| formula | symmetry | theory | V/N [Å³/atom] |
|---|---|---|---|
| intermetallic WCoNiCu | Pmmm, orthorhombic | r²SCAN | 12.0 |
| ScIr2In | Fm-3m | LDA | 15.8 |
| Al4As3Sb | P-4m2 | GFN1-xTB (tight binding) | 22.5 |
| Ba2LuO3F | P4/nmm, tetragonal | r²SCAN | 18.0 |